Calculated properties

| crystal | symmetry | case | functional | remark | result |
|---|---|---|---|---|---|
| W2B | I4/mcm | - | optB88-vdW | - | density of states within about 0.4 eV of the Fermi energy 0.553 states/eV per atom |
| IrCo intermetallic | R3m | Ru on the Co site (Ru_Co) (site 4 of 4), 25% Ru doping | LDA | not the ground state | density of states within about 0.4 eV of the Fermi energy 1.205 states/eV per atom; spin polarization near the Fermi level -17.95 %; net magnetic moment of the simulation cell (spin only) 4.428 μB; highest spin moment of any atom 1.522 μB |
| Co3Si (cobalt silicide) | I4/mmm | As on the Si site (As_Si), site fraction 1/8 | GGA-PBEsol | - | density of states within about 0.4 eV of the Fermi energy 1.254 states/eV per atom; spin polarization near the Fermi level -25.04 %; net magnetic moment of the simulation cell (spin only) 20.26 μB; highest spin moment of any atom 1.229 μB |
| Hf3TaAl2C2 (hafnium tantalum aluminum carbide) | P3m1 | Y on the Hf site (Y_Hf) (site 2 of 3), site fraction 1/12 | r2SCAN+SOC | - | density of states within about 0.4 eV of the Fermi energy 0.331 states/eV per atom |
| ZrTiTa2N4 (zirconium titanium tantalum nitride) | Pmm2 | - | LDA | - | density of states within about 0.4 eV of the Fermi energy 0.373 states/eV per atom |
| PtCoO2 | R-3m | P substituting for Co, 1 in 7 | GGA-PBEsol | - | density of states within about 0.4 eV of the Fermi energy 0.457 states/eV per atom; spin polarization near the Fermi level 21.88 %; net magnetic moment of the simulation cell (spin only) 1.518 μB; highest spin moment of any atom 0.210 μB |
| BaAuCu intermetallic | P-6m2 | neutral Au-on-Cu antisite (Au_Cu), supercell of 24 atoms | GGA-PBEsol | doubtful | density of states within about 0.4 eV of the Fermi energy 0.407 states/eV per atom |
| cuprous telluride | Cmcm | neutral Cu vacancy (V_Cu) (11-fold site), supercell of 36 atoms | r²SCAN | - | density of states within about 0.4 eV of the Fermi energy 0.406 states/eV per atom |